Simulation summary

ZrPdAs [P31m], neutral Pd-on-Zr antisite, 27-atom cell by HSEsol → density of states within about 0.4 eV of the Fermi energy 0.374 states/eV per atom
Yb4Bi3 [I-43d], neutral C interstitial, 28-atom cell by HLE17 → density of states within about 0.4 eV of the Fermi energy 0.589 states/eV per atom
Ni3Ag7Cu2Sn4 [Pm], Au substituting for Cu (next to 4 Ag, 4 Ni and 4 Sn), 1 in 4 by r²SCAN → density of states within about 0.4 eV of the Fermi energy 0.374 states/eV per atom
YbBi2O4I [P4/mmm], neutral Bi vacancy defect, 32-atom cell by LAK → density of states within about 0.4 eV of the Fermi energy 0.848 states/eV per atom